First-principles data

compound; case; theory; remark; smallest bond length between H of the adsorbate and Si of the surface [Å]
atomic H adsorbed on Ni/Si-terminated NiSi(111) precovered with 5.2 H per nm²; cell cross-section 1.16 nm^2; rev-vdW-DF2; "the layer rearranges into a higher form than its reference, and a lower one may exist; the search may have missed a lower arrangement of the layer"; 1.51